Calculated properties

Task: estimate the r2SCAN result for the (110) face of Y₂Ru₂O₇ (yttrium ruthenate) in Fd3̄m, cubic.
Answer: surface energy σ 1.48 J/m²

Task: estimate the r2SCAN result for the (110) face of andalusite-type Al₂GeO₅.
Answer: surface energy σ 0.77 J/m²

Task: estimate the r2SCAN result for the (100) face of LiZrGa₂ in P4/mmm, tetragonal.
Answer: surface energy σ 1.29 J/m²

Task: estimate the r²SCAN+rVV10 result for the (210) face of cubic barium zirconium oxide in Pm3̄m, cubic.
Answer: surface energy σ 1.65 J/m²

Q: What does r2SCAN give for the (111) surface of SmFe2SiC in Cmcm?
A: The surface energy σ is 1.97 J/m².

Task: estimate the r2SCAN result for the (101̄0) face of Re₃Co in P6₃/mmc, hexagonal.
Answer: surface energy σ 2.96 J/m²

Task: estimate the r2SCAN result for the (011̄2) face of Mg₂OsCu₃ in R3̄m, rhombohedral.
Answer: surface energy σ 1.58 J/m²

Q: What does LDA give for the (101̄0) face of Zr₃O in R32, rhombohedral?
A: The surface energy σ is 2.13 J/m².

Q: What does r2SCAN give for the (001) surface of ThGe in Pnma?
A: The surface energy σ is 1.01 J/m².

Q: What does r2SCAN give for the (111) face of Zr₃Mo₈SiO₃₂ in C2, monoclinic?
A: The surface energy σ is 0.49 J/m².

Task: estimate the r2SCAN result for the (101̄0) face of La₃BeInS₇ in P6₃, hexagonal.
Answer: surface energy σ 0.69 J/m²

Task: estimate the r2SCAN result for the (010) face of RhSi (rhodium monosilicide) in Pnma, orthorhombic.
Answer: surface energy σ 1.88 J/m²

Task: estimate the r2SCAN result for the (213̄0) face of Ir₂Sn₃ in P6₃/mmc, hexagonal.
Answer: surface energy σ 1.23 J/m²

Q: What does r2SCAN give for the (112) surface of FeAl3 in P42/mnm (no spin) (remark: may be polar)?
A: The surface energy σ is 1.98 J/m².

Task: estimate the r²SCAN+rVV10 result for the (111) face of Ca₄As₂S in Fd3̄m, cubic.
Answer: surface energy σ 0.88 J/m²

Task: estimate the r²SCAN+rVV10 result for the (110) face of chalcopyrite zinc germanium diarsenide.
Answer: surface energy σ 0.85 J/m²

Q: What does r2SCAN give for the (101) face of ZnNi₄O₅ in C2/m, monoclinic?
A: The surface energy σ is 1.07 J/m².

Task: estimate the r²SCAN+rVV10 result for the (010) face of Mg₂CdSeS₂ in Cmc2₁, orthorhombic.
Answer: surface energy σ 0.62 J/m²

Q: What does r2SCAN give for the (010) surface of LaBiO4 in C2/c?
A: The surface energy σ is 0.83 J/m².

Task: estimate the PBEsol result for the (102) surface of TlCu4Se3 in P4/mmm.
Answer: surface energy σ 0.27 J/m²

Q: What does r2SCAN give for the (041) surface of Hf3Co in Cmcm (remark: perhaps lowered by a distortion)?
A: The surface energy σ is 1.99 J/m².

Q: What does r2SCAN give for the (112) face of Ca₅Ge₂N₆ in C2/c, monoclinic?
A: The surface energy σ is 1.12 J/m².

Q: What does r2SCAN give for the (111) face of Ti₃Pd₂ in P4/mmm, tetragonal?
A: The surface energy σ is 1.92 J/m².

Task: estimate the r2SCAN result for the (10-14) surface of 6R-CaSi2 in R-3m.
Answer: surface energy σ 0.87 J/m²